{"formula": "monoclinic Lu7InO12", "sg": "Pm", "xc": "DFT-PBEsol", "effective mass of electrons [m_e]": 0.56}
{"formula": "orthorhombic SrCaZnBiAs", "sg": "Cmc2_1", "xc": "DFT-PBEsol", "remark": "doubtful: the gap is so narrow that the bands may be inverted", "effective mass of electrons [m_e]": 0.05}
{"formula": "monoclinic HfZrSnS6", "sg": "Cm", "xc": "rVV10", "effective mass of electrons [m_e]": 0.62}
{"formula": "KRb2Cu3AsP", "sg": "R3m", "xc": "r²SCAN+D3(BJ)-ATM", "effective mass of electrons [m_e]": 0.46}
{"formula": "RbK2LuBr6", "sg": "R3", "xc": "vdW-DF2", "effective mass of electrons [m_e]": 0.37}
{"formula": "Li2SiSSe2", "sg": "Imm2", "xc": "DFT (LDA)", "effective mass of electrons [m_e]": 0.45}
{"formula": "orthorhombic SrVNO2", "sg": "Ima2", "xc": "DFT-PBEsol", "remark": "doubtful", "effective mass of electrons [m_e]": 1.15}
{"formula": "tetragonal Rb2Cd2F4BrCl", "sg": "I4mm", "xc": "r²SCAN+D4", "effective mass of electrons [m_e]": 0.44}
{"formula": "tetragonal CsK2AgO2", "sg": "I4/mmm", "xc": "PBEsol+D3", "effective mass of electrons [m_e]": 0.85}
{"formula": "rhombohedral MgAsSe3", "sg": "R-3", "xc": "mBEEF", "effective mass of electrons [m_e]": 0.64}
{"formula": "Cd3PbSn2S6", "sg": "Pm", "xc": "DFT-HSE06", "effective mass of electrons [m_e]": 0.32}
{"formula": "triclinic HgGaAlSeTe3", "sg": "P1", "xc": "LAK", "remark": "doubtful", "effective mass of electrons [m_e]": 0.17}
{"formula": "monoclinic Be2Si2PBi3", "sg": "C2", "xc": "r²SCAN-L", "effective mass of electrons [m_e]": 0.36}
{"formula": "Sc2Se3", "sg": "Pnma", "xc": "TASK", "effective mass of electrons [m_e]": 0.53}
{"formula": "monoclinic CsMgAuSe2", "sg": "P2/c", "xc": "TASK", "effective mass of electrons [m_e]": 0.46}
{"formula": "Ba2ScAsO6", "sg": "Fm-3m", "xc": "DFT-r2SCAN", "effective mass of electrons [m_e]": 0.57}